Formula	Space group	observed	Functional	Result
Ir2RhCu	Pmm2	-	r²SCAN	ρ 16.93 g/cm³; ⟨dNN⟩ 2.639 angstrom; lattice constant a 2.705 angstrom; lattice constant b 3.753 angstrom; c 5.322 angstrom; average Cu-site bond length (12 nearest neighbors) 2.668 angstrom
Hf2ZrWN4	Pmm2	-	r²SCAN	ρ 12.70 g/cm³; ⟨dNN⟩ 2.223 angstrom; lattice constant a 3.054 angstrom; lattice constant b 5.560 angstrom; c 5.299 angstrom; average W-site bond length (6 nearest neighbors) 2.202 angstrom
WTiGeSi3	P4/mmm	-	r²SCAN	ρ 7.624 g/cm³; ⟨dNN⟩ 2.636 angstrom; lattice constant a 3.219 angstrom; c 16.33 angstrom; average Ti-site bond length (10 nearest neighbors) 2.700 angstrom
cobalt(II) telluride	P6₃/mmc, No. 194	density = 8.77 g/cm³ (B8), a = 3.886, c = 5.36 Å (NiAs type)	GGA-PBEsol	ρ 9.272 g/cm³; ⟨dNN⟩ 2.576 angstrom; lattice constant a 3.851 angstrom; c 5.203 angstrom; average Te-site bond length (6 nearest neighbors) 2.576 angstrom
TiTaWAl	Pmmm, No. 47	-	r²SCAN	ρ 11.20 g/cm³; ⟨dNN⟩ 2.748 angstrom; lattice constant a 3.491 angstrom; lattice constant b 4.246 angstrom; c 4.396 angstrom; average W-site bond length (14 nearest neighbors) 2.959 angstrom
Sn₂PbSi	C2, No. 5	-	GGA-PBEsol	ρ 6.149 g/cm³; ⟨dNN⟩ 2.579 angstrom; lattice constant a 8.902 angstrom; lattice constant b 9.015 angstrom; c 7.744 angstrom; lattice angle β of the conventional cell 124.8 degrees
La₂NiPd	P4/mmm, No. 123	-	r²SCAN	ρ 7.877 g/cm³; ⟨dNN⟩ 3.095 angstrom; lattice constant a 3.586 angstrom; c 7.259 angstrom; average Ni-site bond length (8 nearest neighbors) 3.070 angstrom
ZnGeN2	R-3m	-	r²SCAN	ρ 7.264 g/cm³; ⟨dNN⟩ 2.075 angstrom; lattice constant a 2.954 angstrom; c 15.07 angstrom; average Ge-site bond length (6 nearest neighbors) 2.029 angstrom